* MgZn₃CdTe₅ in P1, no. 1: DFT-r2SCAN cell volume per atom 30.8 Å^3/atom
* NaLi5Br2I4 in Cmmm: DFT-PBEsol average electron effective mass 0.31 mₑ